First-principles data

c-Si, As–vacancy pair (E center), charge 0, spin 1/2, about Cs symmetry, nucleus: Si with 3 Si at 2.34 Å, with the most spin by DD-PBE0 on HSE06 geometries => spin density integrated over the atom's Voronoi cell 0.487 electrons
Si2N2O (Cmc21), P on Si's site, charge 0, spin 1/2, about C1 symmetry, nucleus: Si with 1 O at 1.63 Å and 3 N at 1.71 to 1.72 Å, 2.98 Å from the atom with the most spin by r2SCAN on HSE06 geometries (remark: this charge is never the stable one) => spin density integrated over the atom's Voronoi cell 0.012 electrons
monoclinic HfO2 (P21/c), Mg on Hf's site next to a vacancy of O, charge -1, spin 1/2, on the O site with 3 Hf at a mean 2.08 Å, about C1 symmetry, nucleus: Hf with 6 O at 2.03 to 2.23 Å, with the most spin by DD-PBE0 on HSE06 geometries => spin density integrated over the atom's Voronoi cell 0.338 electrons
alpha-quartz SiO$_{2}$ (P3$_{2}$21), oxygen–silicon divacancy, charge +1, spin 1/2, about C1 symmetry, nucleus: Si with 4 O at 1.60 to 1.64 Å, 4.33 Å from the atom with the most spin by PBEsol on HSE06 geometries (remark: this charge is never the stable one) => spin density integrated over the atom's Voronoi cell 0.000 electrons
HfSiO4 (I41/amd), N on O's site next to interstitial H, charge -1, spin 1/2, about C1 symmetry, nucleus: Si with 4 O at 1.61 to 1.63 Å, 3.68 Å from the atom with the most spin by DD-PBE0 on HSE06 geometries (remark: this charge is never the stable one) => spin density integrated over the atom's Voronoi cell 0.009 electrons
beta-Si$_{3}$N$_{4}$ (P6$_{3}$/m), O in an interstitial position, charge +1, spin 1/2, about C1 symmetry, nucleus: Si with 4 N at 1.69 to 1.80 Å, 1.8 Å from the atom with the most spin, the lower in isotropic coupling's size of 2 such by r2SCAN on HSE06 geometries => spin density integrated over the atom's Voronoi cell 0.004 electrons
zincblende SiGe, B incorporated on the Ge sublattice adjacent to H in an interstitial position, an ordered alloy, charge -1, spin 1/2, about C3v symmetry, nucleus: Si with 1 H at 1.75 Å and 3 Ge at 2.37 Å, with the most spin by r2SCAN on HSE06 geometries (remark: this charge is never the stable one; probably depends on the cell's size) => spin density integrated over the atom's Voronoi cell 0.234 electrons
3C-SiC (F-43m), Si vacancy, 3C polytype, charge -1, spin 3/2, about Td symmetry, nucleus: Si with 4 C at 1.88 to 1.89 Å, 4.65 Å from the atom with the most spin, mean of 12 alike by r2SCAN on HSE06 geometries => spin density integrated over the atom's Voronoi cell 0.005 electrons